Task: estimate the transition-state theory on r2SCAN+rVV10 (no better than guessing on published processes) result for the initial uptake of bis(ethylbenzene)molybdenum after the inhibitor aniline (100 Pa; a layer with a one-molecule gap in each cell wherever it stays) on clean TiN(100) versus amorphous SiO2 with a surface OH density of 4.1 per nm² (precursor partial pressure 10 Pa) (remark: this method missed its lab check on sticking probabilities; first steps on ideal surfaces, not a film's selectivity; one patch of a glass that a learned potential made; the limits are for a further step that takes 1 s or no time; the slab has a lower form; this approach missed its lab check on selectivity; uptake on SiO2 is rough; uptake on TiN(100) is rough).
Answer: lower limit of lg(r_TiN(100)/r_SiO2) at 150 °C -10.0, lower limit of lg(r_TiN(100)/r_SiO2) at 250 °C -8.1, lower limit of lg(r_TiN(100)/r_SiO2) at 350 °C -6.5, upper limit of lg(R_TiN(100)/R_SiO2) at T = 150 °C -8.5, upper limit of lg(R_TiN(100)/R_SiO2) at T = 250 °C -4.2 and upper limit of lg(R_TiN(100)/R_SiO2) at T = 350 °C -1.1